Calculated properties

ordered W₀.₈Mo₀.₂ (space group R-3m, rhombohedral) (+2% equibiaxial strain in (0001)) was studied in DFT (PBEsol) (remark: without LO-TO splitting), where its highest optical phonon frequency at Γ equals 240 1/cm.